DFT results

formula	space group	case	functional	remark	result
AsOF	No. 9	conduction electrons	HSE06 + spin-orbit coupling	-	Seebeck coefficient at 900 K (doping 1e+18 per cm³) -757 μV/K; Seebeck coefficient at 900 K (doping 1e+19 per cm³) -559 μV/K; Seebeck coefficient at 900 K (doping 1e+20 per cm³) -363 μV/K; Seebeck coefficient at 900 K (doping 1e+21 per cm³) -177 μV/K
AgAlTeS	No. 24	hole carriers	r2SCAN + spin-orbit coupling	-	highest power factor over relaxation time (with a coefficient of at least 100 microvolt per K, 300 K) 17 ×10¹⁰ W/(m K² s)
BaAgN	No. 12	absolute temperature 300 K	r2SCAN+rVV10	-	median free path (heat carriers) 11 nm; median speed (heat carriers) 1.5 km/s; median lifetime (heat carriers) 6.7 ps
chalcopyrite MgSiN2	I-42d	holes	HSE06 + spin-orbit coupling	-	Seebeck coefficient at 900 K (doping 1e+18 per cm³) 872 μV/K; Seebeck coefficient at 900 K (doping 1e+19 per cm³) 674 μV/K; Seebeck coefficient at 900 K (doping 1e+20 per cm³) 476 μV/K; Seebeck coefficient at 900 K (doping 1e+21 per cm³) 283 μV/K
pyrochlore Nd2Pt2O7	-	conduction electrons	DFT-HSE06	-	highest power factor over relaxation time (300 K) 7.9 ×10¹⁰ W/(m K² s); highest power factor over relaxation time (600 K) 20 ×10¹⁰ W/(m K² s); highest power factor over relaxation time (900 K) 32 ×10¹⁰ W/(m K² s)
Ni2Te3O8	No. 15	absolute temperature 300 K	r2SCAN+U	-	lattice thermal conductivity within one 100 nm grain (a) 2.6 W/(m K); lattice thermal conductivity within one 100 nm grain (b) 2.3 W/(m K); lattice thermal conductivity within one 100 nm grain (c) 2.9 W/(m K)
CuInGeSe4	No. 82	-	r2SCAN and r2SCAN+rVV10	-	static permittivity 11.1
ordered In0.5Ga0.5N	No. 26	hole carriers	r2SCAN + spin-orbit coupling	The undoped crystal's own electrons and holes change the coefficient by 10 μV/K or more up to 10¹⁸ per cm³ at 900 K, and the second set's often at heavier doping and lower temperature too. Those values hang on the gap, and on giving electrons and holes the same relaxation time. r2SCAN usually makes a gap too narrow. HSE06 gives these bands a gap of 1.60 eV	highest power factor over relaxation time (with a coefficient of at least 100 microvolt per K, 300 K) 5.8 ×10¹⁰ W/(m K² s)